Computed values

## Co2CuAg4Al (P4mm)
r2SCAN results
magnetic moment: 0.36 Bohr magnetons per atom

## Mn6Co5Ge (010) surface (Cmmm), 18.1 Å thick film
PBEsol results
magnetic moment: 2.00 Bohr magnetons per atom

## Fe3PbGe2 (P6/mmm)
PBEsol results
magnetic moment: 0.59 Bohr magnetons per atom

## Ta2NiS4 (P-3m1), two-dimensional crystal, 1 ML
rVV10 results
magnetic moment: 0.08 Bohr magnetons per atom

## Nb2MnSi2 (100) surface (P4/mbm), 12.6 Å thick film
BEEF-vdW results
remark: not the ground state
magnetic moment: 0.56 Bohr magnetons per atom

## Pt4PdNi5 (P4/mmm)
vdW-DF2 results
magnetic moment: 0.45 Bohr magnetons per atom

## FeRh5Pt4 (110) surface (P4/mmm), 7.7 Å thick film
PBEsol results
remark: not the ground state
magnetic moment: 0.27 Bohr magnetons per atom

## Li2NiO3 (C2/m), (010) surface, 8.4 Å film
r2SCAN results
magnetic moment: 0.33 Bohr magnetons per atom

## orthorhombic GdVO3 (100) surface, 5.6 Å thick film
HSE06 results
remark: not the ground state
magnetic moment: 1.80 Bohr magnetons per atom

## CoAu2AgIn (11-20) surface (P3m1), 6.5 Å thick film
HISS results
magnetic moment: 0.41 Bohr magnetons per atom

## orthorhombic Co2Si (110) surface, 7.3 Å thick film
r2SCAN results
magnetic moment: 0.84 Bohr magnetons per atom

## GdRuO4 (P21/c), (001) surface, 10.8 Å film
MS-B86bl results
remark: not the ground state; doubtful
magnetic moment: 1.22 Bohr magnetons per atom

## NbCrTe5 (P2_1/m)
PBEsol results
magnetic moment: 0.40 Bohr magnetons per atom

## CrCdO6I (P312)
PBEsol results
remark: not the ground state
magnetic moment: 0.32 Bohr magnetons per atom

## Hf2PtAu, (001) film, about 13 Å thick (on the ordered crystal's own axes), with Ti for the outermost Hf
PBEsol results
magnetic moment: 0.12 Bohr magnetons per atom

## TiVO4 (001) surface (C2/m), 6.2 Å thick film
PBEsol+SOC results
magnetic moment: 0.16 Bohr magnetons per atom